Computed values

[DFT-LDA] LaYSc₂Ge₂O₁₀ (space group C2, No. 5): m_h* (harmonic average over directions) = 1.057 m0
[DFT (PBEsol)] Rb₂K₂BeAsP (space group R3m, No. 160) (remark: doubtful): ⟨ε_∞⟩ = 4.610, orientationally averaged refractive index in the long-wavelength limit = 2.147
[DFT (PBEsol)] K₂MgH₃F (space group Immm, No. 71), +2% biaxial strain in (001), no Poisson relaxation (remark: without LO-TO splitting): ω_max(Γ) = 1126 cm⁻¹
[Stillinger-Weber (force field)] zinc-blende CdS (space group F-43m), +1.6% uniaxial strain along [111]: E_strain = 2.182 meV per atom, tension-positive uniaxial stress = 1.760 GPa